According to harmonic transition-state theory on rev-vdW-DF2, the reaction Rh(CH2CHCH2)(CO)2* → Rh(CO)2* + CH2CHCH2* on Si-terminated MnP-type RhSi(011) (axes b < a < c) precovered with 12.6 H per nm² (1.58 nm² cell) (remark: this method missed its lab check on clean surfaces' barriers; the layer rearranges into a higher form than its reference, and a lower one may exist; the surface itself rearranges; only an estimate, as no saddle converged; may be too fast, as any rise to the separated fragments isn't counted) has a log10 of the forward rate constant in s⁻¹ (200 °C) of 8.8, a log10 of the forward rate constant in s⁻¹ (300 °C) of 9.8 and a log10 of the forward rate constant in s⁻¹ (400 °C) of 10.4.
According to harmonic transition-state theory on optB88-vdW//rev-vdW-DF2, the elementary step TiF* + H* ⟶ Ti* + HF* on Si/Ti-terminated Ti₅Si₃(0001) (remark: the same calculation in rev-vdW-DF2 missed its lab check on barriers; the program warned about an electronic state) has a log10 of the forward rate constant in s⁻¹ (200 °C, per site at unit coverages) of -20.1, a log10 of the forward rate constant in s⁻¹ (300 °C, per site at unit coverages) of -14.0, a log10 of the forward rate constant in s⁻¹ (400 °C, per site at unit coverages) of -9.8 and a log10 of the backward rate constant in s⁻¹ (300 °C, per site at unit coverages) of 13.1.
At the harmonic transition-state theory on RPBE//rev-vdW-DF2 level, the reaction Co(tmeda)Cl2* → CoCl2* + tmeda* on Co/Si-terminated CoSi(100) precovered with 14.1 Si per nm² (1.56 nm² cell, tmeda: tetramethylethylenediamine) (remark: the surface itself rearranges; an adsorbed state may be short-lived; a lower path, on which other bonds change too, may exist; only an estimate, as no saddle converged; may be too fast, as any rise to the separated fragments isn't counted; further bonds break past the saddle) shows a log10 of the forward rate constant in s⁻¹ (200 °C) of 10.7, a log10 of the forward rate constant in s⁻¹ (300 °C) of 11.3 and a log10 of the forward rate constant in s⁻¹ (400 °C) of 11.7.
According to harmonic transition-state theory on optB88-vdW//rev-vdW-DF2, the surface reaction SiH₃N(CH₃)₂* → SiH₂N(CH₃)₂* + H* on silicon-terminated CoSi₂(111) precovered with 1.8 PF₃/nm² (in-plane cell area 1.12 nm²) (remark: the same calculation in rev-vdW-DF2 missed its lab check on clean surfaces' barriers; may be too fast, as any rise to the separated fragments isn't counted) has a log10 of the forward rate constant in s⁻¹ (200 °C) of 7.2, a log10 of the forward rate constant in s⁻¹ (300 °C) of 8.1 and a log10 of the forward rate constant in s⁻¹ (400 °C) of 8.8.
At the harmonic transition-state theory on optB88-vdW//rev-vdW-DF2 level, the reaction HCOOH* → CHOH* + O* on Ru(10-15) precovered with 2.4 Me-amd per nm² (1.69 nm² cell, Me-amd: N,N'-dimethylacetamidinate) (remark: the same calculation in rev-vdW-DF2 missed its lab check on clean surfaces' barriers) shows a log10 of the forward rate constant in s⁻¹ (200 °C) of 5.5, a log10 of the forward rate constant in s⁻¹ (300 °C) of 6.7, a log10 of the forward rate constant in s⁻¹ (400 °C) of 7.5 and a log10 of the backward rate constant in s⁻¹ (300 °C, per site at unit coverages) of 1.4.
At the harmonic transition-state theory on optB88-vdW//rev-vdW-DF2 level, the reaction SiH2Cl2* → SiHCl2* + H* on Si-terminated IrSi(011) (axes b < a < c) precovered with 2.5 CH2CHCH2 per nm² (in-plane cell area 1.57 nm²) (remark: the same calculation in rev-vdW-DF2 missed its lab check on clean surfaces' barriers) shows a log10 of the forward rate constant in s⁻¹ (200 °C) of 4.0, a log10 of the forward rate constant in s⁻¹ (300 °C) of 5.3, a log10 of the forward rate constant in s⁻¹ (400 °C) of 6.3, a log10 of the backward rate constant in s⁻¹ (300 °C, per site at unit coverages) of -3.9 and a log10 of the reaction probability per collision from the gas (300 °C, if the layer doesn't block it) of -6.5.
At the harmonic transition-state theory on r2SCAN+rVV10//rev-vdW-DF2 level, the reaction Hf(CH3O)(MeCp)2(CH3)* → Hf(cyclo[C(CH2)CHCHCHCH])(CH3O)(MeCp)(CH3)* + H* on Si-terminated HfSi(210) (axes b < c < a) (remark: the same calculation in rev-vdW-DF2 missed its lab check on barriers) shows a log10 of the forward rate constant in s⁻¹ (200 °C) of 3.3, a log10 of the forward rate constant in s⁻¹ (300 °C) of 4.9, a log10 of the forward rate constant in s⁻¹ (400 °C) of 6.1 and a log10 of the reaction probability per collision from the gas (300 °C) of 0.0.
At the harmonic transition-state theory on r2SCAN+rVV10//rev-vdW-DF2 level, the fragmentation Ta(CH₃)₂(NH)Cl₂(a) → Ta(CH₃)₂Cl₂(a) + NH(a) on (101̄1)-oriented ε-TaN with nitrogen termination (remark: the same calculation in rev-vdW-DF2 missed its lab check on barriers; the barrier may be far too high, as the path may not begin at the reactant's lowest pose; only an estimate, as no saddle converged) shows a log10 of the forward rate constant in s⁻¹ (200 °C) of 6.2, a log10 of the forward rate constant in s⁻¹ (300 °C) of 7.6, a log10 of the forward rate constant in s⁻¹ (400 °C) of 8.6 and a log10 of the backward rate constant in s⁻¹ (300 °C, per site at unit coverages) of 3.3.
At the harmonic transition-state theory on rev-vdW-DF2 level, the reaction Ir(MeCp)(chd)* → Ir(cyclo[CH2CHCHCHCHCH])(MeCp)* + H* on Ir(211) (chd: 1,3-cyclohexadiene) (remark: this method missed its lab check on barriers; an adsorbate's ring lies on the surface, and has nearly left its metal; DFT didn't follow the whole path) shows a log10 of the forward rate constant in s⁻¹ (200 °C) of 2.5, a log10 of the forward rate constant in s⁻¹ (300 °C) of 4.3 and a log10 of the forward rate constant in s⁻¹ (400 °C) of 5.5.
At the harmonic transition-state theory on RPBE//rev-vdW-DF2 level, Mo(acac)3* ⟶ Mo(acac)2* + acac* over Mo(110) at a precoverage of 8.0 CO nm⁻² (1.75 nm² cell, acac: acetylacetonate) (remark: a lower path may have been missed; may be too fast, as any rise to the separated fragments isn't counted; the reactant is unbound in this method, so this means little) shows a log10 of the forward rate constant in s⁻¹ (200 °C) of 7.3, a log10 of the forward rate constant in s⁻¹ (300 °C) of 8.5 and a log10 of the forward rate constant in s⁻¹ (400 °C) of 9.4.
At the harmonic transition-state theory on RPBE//rev-vdW-DF2 level, the Al(C₂H₅)₃I* → Al(C₂H₅)₃* + I* step on a θ-CuAl₂(101) slab with mixed Al/Cu termination (remark: only an estimate, as no saddle converged) shows a log10 of the forward rate constant in s⁻¹ (200 °C) of 11.6, a log10 of the forward rate constant in s⁻¹ (300 °C) of 11.8, a log10 of the forward rate constant in s⁻¹ (400 °C) of 11.9 and a log10 of the backward rate constant in s⁻¹ (300 °C, per site at unit coverages) of 10.2.
At the harmonic transition-state theory on r2SCAN+rVV10//rev-vdW-DF2 level, the Langmuir–Hinshelwood step RhCl(CO)₂* + B* → Rh(CO)₂* + BCl* on the (211) surface of Rh precovered with 10.3 B per nm² (in-plane cell area 1.07 nm²) (remark: the same calculation in rev-vdW-DF2 missed its lab check on clean surfaces' barriers; it may split as it lands; the surface itself rearranges; the slab's lower magnetic state isn't used; may be too fast, as any rise to the separated fragments isn't counted) shows a log10 of the forward rate constant in s⁻¹ (200 °C, per site at unit coverages) of 1.7, a log10 of the forward rate constant in s⁻¹ (300 °C, per site at unit coverages) of 3.8 and a log10 of the forward rate constant in s⁻¹ (400 °C, per site at unit coverages) of 5.2.
According to harmonic transition-state theory on rev-vdW-DF2, the reaction AlH2(EtCp)* → AlH(EtCp)* + H* on Al-terminated NiAl(100) (remark: this method missed its lab check on barriers; an adsorbate's ring lies on the surface, and has nearly left its metal) has a log10 of the forward rate constant in s⁻¹ (200 °C) of 7.0, a log10 of the forward rate constant in s⁻¹ (300 °C) of 8.2, a log10 of the forward rate constant in s⁻¹ (400 °C) of 9.0 and a log10 of the backward rate constant in s⁻¹ (300 °C, per site at unit coverages) of 6.7.
At the harmonic transition-state theory on r2SCAN+rVV10//rev-vdW-DF2 level, the reaction CHC* → CH* + C* on Ru/Si-terminated CsCl-type RuSi(110) precovered with 14.4 Si per nm² (in-plane cell area 0.97 nm²) (remark: the same calculation in rev-vdW-DF2 missed its lab check on clean surfaces' barriers; an adsorbed state may be short-lived; the surface itself rearranges) shows a log10 of the forward rate constant in s⁻¹ (200 °C) of -6.2, a log10 of the forward rate constant in s⁻¹ (300 °C) of -2.7 and a log10 of the forward rate constant in s⁻¹ (400 °C) of -0.3.
According to harmonic transition-state theory on optB88-vdW//rev-vdW-DF2, bond scission in adsorbed SiClCH₃ yielding SiCH₃* + Cl* on the Si/Ti-terminated (131) plane of the C54 polymorph of TiSi₂ (Miller indices for a < b < c) (remark: the same calculation in rev-vdW-DF2 missed its lab check on barriers) has a log10 of the forward rate constant in s⁻¹ (200 °C) of 11.6, a log10 of the forward rate constant in s⁻¹ (300 °C) of 11.7, a log10 of the forward rate constant in s⁻¹ (400 °C) of 11.7 and a log10 of the backward rate constant in s⁻¹ (300 °C, per site at unit coverages) of 2.9.
At the harmonic transition-state theory on RPBE//rev-vdW-DF2 level, the reaction CH2N* → CH2* + N* on Al-terminated Ni2Al3(10-11) (remark: a structure isn't fully relaxed) shows a log10 of the forward rate constant in s⁻¹ (200 °C) of 3.3, a log10 of the forward rate constant in s⁻¹ (300 °C) of 5.1, a log10 of the forward rate constant in s⁻¹ (400 °C) of 6.5 and a log10 of the backward rate constant in s⁻¹ (300 °C, per site at unit coverages) of -6.5.